{"formula": "InP", "case": "aluminum at an interstitial site, q = +2, S = 1/2, n_def = 1 × 10²⁰ cm⁻³, no scattering by free electrons or holes", "xc": "HSE06 (partly with r2SCAN force constants) + T-matrix and Boltzmann transport", "remark": "the same calculation in r2SCAN missed its lab check on dopants that give free carriers; the defect's scattering is probably a little low; leaves out scattering by the defect's spin or reorientation", "lattice thermal conductivity at 200 K [W/(m K)]": 41.8, "lattice thermal conductivity at 400 K [W/(m K)]": 23.1, "lattice thermal conductivity at 600 K [W/(m K)]": 16.2}
{"formula": "gaseous Fe(CO)4(PF3)", "case": "name: tetracarbonyl(trifluorophosphine)iron", "xc": "r2SCAN-D4//ωB97X-D3(BJ)", "remark": "not checked against measurements; the double hybrid and the other functionals disagree", "vertical ionization energy [eV]": 8.73, "adiabatic ionization energy [eV]": 8.09}
{"formula": "orthorhombic YSi", "sg": "Cmcm", "case": "randomly placed Y atoms on Si sites, 6.2 defects per 100 lattice sites, i.e. 12% of the Si sublattice", "xc": "DFT (PBEsol)", "shortest distance from Si to the nearest Si [Å]": 2.39, "shortest distance from Si to the nearest Y [Å]": 2.71, "shortest distance from Y to the nearest Y [Å]": 2.82}
{"formula": "the gas-phase protolysis TaHI4 + H2 → TaH2I3 + HI", "xc": "ωB97M-V//ωB97X-D3(BJ)", "remark": "this method missed its lab check on transition metals' reaction enthalpies", "reaction enthalpy at 298 K [kJ/mol]": 113.1, "Gibbs energy of reaction at 100 °C and 1 bar [kJ/mol]": 99.6, "Gibbs energy of reaction at 200 °C and 1 bar [kJ/mol]": 95.7, "Gibbs energy of reaction at 300 °C and 1 bar [kJ/mol]": 91.9, "Gibbs energy of reaction at 400 °C and 1 bar [kJ/mol]": 88.1}
{"formula": "isolated Al adatom on Rh(111) under 1.5% biaxial compressive strain", "xc": "transition-state theory on RPBE with PBEsol's prefactor", "remark": "not checked against measurements", "rate per path of hopping in the easiest direction (25 °C) [s⁻¹]": 5.7e+09, "rate per path of hopping in the easiest direction (100 °C) [s⁻¹]": 2.1e+10, "rate per path of hopping in the easiest direction (250 °C) [s⁻¹]": 9.4e+10}
{"formula": "monoclinic HfO2", "case": "tin substitutional on hafnium, charge state -2", "xc": "HSE06 (partly with r2SCAN force constants) + T-matrix", "remark": "not checked against measurements; the defect's scattering is probably a little low; a charged defect's resonance can depend on the cell's size; the host's anharmonic force constants fit less well than usual", "lowest resonant phonon-scattering frequency (sharp or broad, from the scattering phase shifts) [THz]": 6.7}
{"formula": "AlN", "case": "complex formed by a missing aluminum atom and a magnesium substitutional on aluminum, charge -1, spin 3/2, about Cs symmetry, nucleus: Mg with 4 N at 2.00 to 2.03 Å, part of the defect, 2.02 Å from the atom with the most spin", "xc": "PBEsol on HSE06 geometries", "remark": "the sign means little, as η is near 1", "quadrupole coupling eQVzz/h of ²⁵Mg [MHz]": -4.15}
{"formula": "cubic ordered ZnSe0.25S0.75", "sg": "P-43m", "case": "phosphorus substitutional on selenium, ordered phase of the alloy", "xc": "r2SCAN meta-GGA", "remark": "the spin is unsure", "unpaired electrons (charge 0)": 1, "unpaired electrons (charge -1)": 0.0}
{"formula": "F_O in low-density a-InGaZnO4 (4.75 g/cm³)", "case": "O site originally coordinated by Ga (1.83 Å) and two In (2.10 and 2.21 Å)", "xc": "HISS", "remark": "a learned potential made the glass; not checked against measurements; one site in one model", "Fermi level, counted upwards from the conduction band minimum, at which the ion takes two electrons and parts into a neutral O vacancy and a distant ion (charge +1) [eV]": 0.04}
{"formula": "In on Si's site near the interface of pseudomorphic Si0.75Ge0.25 on Si(001)", "case": "d = 2.0 Å into Si from interface 1, 4 bonded Si neighbours", "xc": "HSE06 hybrid DFT", "remark": "one site in one model; one charge is only metastable; this method missed its lab check", "vertical level above valence band of Si0.75Ge0.25 (charge 0 to -1) [eV]": -0.03, "relaxation energy after the vertical transition (charge 0 to -1) [eV]": 0.05, "mass-weighted displacement ΔQ between the charge states (0/-1) [amu^½ Å]": 1.2}
{"formula": "Ti substituting for Al at the RuAl(110)/Si-terminated 3C-SiC(111) coincidence interface", "case": "interfacial solute density of one atom per 1.64 nm², 13:20 surface cells in coincidence at 16.1°, SiC side strained by 0.8% and -1.3%", "xc": "DFT (PBEsol)", "remark": "the same calculation in r2SCAN missed its lab check; an idealized interface, with no sites tried inside the SiC", "Rice-Wang change in the work of separation per solute atom (negative if embrittling) (solute on the RuAl fracture surface) [eV]": 0.01}
{"formula": "4H-SiC(0001), with one OH on each top Si atom", "case": "ordered monolayer of the silanetriol C7H10O3Si (O-H* + R-Si(OH)3 → O-Si(OH)2R* + H2O, R = benzyl), 3.49 molecules per nm², 2 per cell", "xc": "BEEF-vdW on rev-vdW-DF2 geometries", "remark": "this kind of calculation missed its lab check; on the hexagonally stacked one of this polytype's two terraces; such changes were mostly too negative; the silanes aren't cross-linked; the uncoated slab has two close forms, which differ in work function", "change in work function on coating (the step in the vacuum level, with no band bending) [eV]": 0.65}
{"formula": "Hf-O bond breaking in the cluster Hf(OH)3-OZr(OH)3, modelling doped or mixed HfO2, by HF2⁻ in aqueous solution", "case": "microsolvated by 3 extra waters, 1 mol/L etchant, metal binds the entering ligand first", "xc": "ωB97M-V/C-PCM//B3LYP-D4", "remark": "this method missed its lab check; includes the metal's uptake of water; the metal may hold too few waters; forms with a further bridge, which can be much lower, were left out", "Gibbs energy of the product complex relative to the separated reactants (25 °C) [kJ/mol]": -217.0}
{"formula": "cubic Y2O3", "case": "complex formed by a missing oxygen atom and a nitrogen substitutional on oxygen, charge 0, spin 1/2, about C1 symmetry, nucleus: Y with 5 O at 2.18 to 2.27 Å, 4.21 Å from the atom with the most spin", "xc": "PBEsol on HSE06 geometries", "net spin on the atom (in its Voronoi cell) [electrons]": 0.190}
{"formula": "m-phase HfO2 (P21/c) containing yttrium at 3.12% and vanadium at 3.12% of all cations", "case": "σ = 0, single SQS configuration, Hf30YVO64", "xc": "r2SCAN+rVV10", "monoclinic angle [degrees]": 99.2, "volume per cation site [Å³]": 34.23}
{"formula": "MgCp2 adsorbed on bare TiN(100)", "case": "molecular adsorption, coverage 0.86 nm⁻²", "xc": "vdW-DF2", "remark": "the same calculation in r2SCAN+rVV10 missed its lab check; partly dissociated, with a bond stretched by over 18%", "adsorption energy (negative if bound) [eV]": -0.63}
{"formula": "Ca-substituted wurtzite ZnS (4.17% cation-site substitution)", "case": "stress-free, Zn46Ca2S48 SQS supercell, one configuration, monodomain", "xc": "r2SCAN+rVV10", "remark": "not checked against measurements", "elastic constant C11 [GPa]": 121, "elastic constant C12 [GPa]": 61, "elastic constant C13 [GPa]": 51, "elastic constant C33 [GPa]": 136, "elastic constant C44 [GPa]": 26}
{"formula": "HF2⁻-mediated Ge–O bond cleavage in Ge(GeH3)2(OH)–OGeH3 in water, a cluster model of germanium's native oxide", "case": "3 added explicit waters, c(etchant) = 1 mol/L, along the associative path", "xc": "r2SCAN-D4/SMD//B3LYP-D4", "remark": "this method missed its lab check; the change with temperature is unreliable", "log10 of the Eyring rate per bond in s⁻¹ (80 °C, 1 mol/L of etchant)": 5.3}
{"formula": "gaseous ZnH(NMe2)", "case": "name: (dimethylamido)hydridozinc", "xc": "binary-encounter-Bethe (BEB) theory on G0W0 levels//ωB97X-D3(BJ)", "remark": "not checked against measurements", "total electron-impact ionization cross section at 8 eV [Å²]": 0.00612, "total electron-impact ionization cross section at 10 eV [Å²]": 0.367, "total electron-impact ionization cross section at 12 eV [Å²]": 0.810, "total electron-impact ionization cross section at 15 eV [Å²]": 1.96, "total electron-impact ionization cross section at 20 eV [Å²]": 4.40, "total electron-impact ionization cross section at 30 eV [Å²]": 7.99}
{"formula": "beta-Ga2O3", "sg": "C2/m", "case": "complex formed by hydrogen at an interstitial site and a missing gallium atom, Ga site type: 4 × O at mean 1.84 Å, spin polarization 1 μB at q = -1 and 0 μB at q = -2, metastable minimum used for q = -1", "xc": "HISS", "remark": "the host also self-traps holes; such values missed their lab check", "vertical emission energy if radiative (hole capture at charge -2) [eV]": 0.72, "vertical photoionization energy (hole release from charge -1) [eV]": 3.69}
{"formula": "SiH4* → SiH3* + H* on NiSi(111) (Ni/Si-terminated) with 1.9 nm⁻² of preadsorbed N,N'-dimethylacetamidinate", "case": "1.54 nm² cell, Me-amd: N,N'-dimethylacetamidinate", "xc": "RPBE//rev-vdW-DF2", "remark": "the layer rearranges into a higher form than its reference, and a lower one may exist; the search may have missed a lower arrangement of the layer", "reverse activation barrier from the separately adsorbed products [eV]": 1.88}
{"formula": "SiH3CH3* dissociation to CH3* and SiH3* on Si-precovered, Si-terminated CoSi2(111) (16.1 added atoms/nm²)", "case": "supercell area of 1.12 nm²", "xc": "harmonic transition-state theory on r2SCAN+rVV10//rev-vdW-DF2", "remark": "the same calculation in rev-vdW-DF2 missed its lab check on clean surfaces' barriers", "log10 of the forward rate constant in s⁻¹ (200 °C)": -3.3, "log10 of the forward rate constant in s⁻¹ (300 °C)": -0.8, "log10 of the forward rate constant in s⁻¹ (400 °C)": 0.9, "log10 of the backward rate constant in s⁻¹ (300 °C, per site at unit coverages)": -11.2, "log10 of the reaction probability per collision from the gas (300 °C)": -13.4}
{"formula": "ordered Hf0.5Zr0.5O2", "sg": "Pc", "case": "yttrium substitutional on zirconium, μ_tot(q = +1) = 2 μB, μ_tot(q = 0) = 1 μB", "xc": "HISS", "remark": "the same atoms are lower as another defect; such values missed their lab check", "relaxation energy (charge +1, from the geometry of charge 0) [eV]": 1.29, "Huang Rhys factor (charge +1, from the geometry of charge 0)": 36, "effective phonon energy (charge +1, along the +1/0 configuration coordinate) [meV]": 31, "relaxation energy (charge 0, from the geometry of charge +1) [eV]": 1.39, "Huang Rhys factor (charge 0, from the geometry of charge +1)": 37, "effective phonon energy (charge 0, along the +1/0 configuration coordinate) [meV]": 33}
{"formula": "diffusion of the interstitial C along the coincidence interface of RhAl(110) with O-terminated α-quartz SiO2(0001)", "case": "periodic interface cell with 10:6 surface cells, 0° between the lattices, SiO2 strain 0.9% × -1.1%", "xc": "DFT (PBEsol)", "remark": "the same calculation in r2SCAN missed its lab check; an idealized interface; metastable, as the host can rebuild around the defect", "segregation energy from the same defect in bulk RhAl (negative if bound) [eV]": -3.94}